Simulation summary

Li2ZnSiS4 (space group I-42m, No. 121) was studied in HSE06 hybrid DFT, where its calculated band gap equals 3.89 eV. In experiments on Li2ZnSiS4 (orthorhombic), the band gap is 3.9 eV.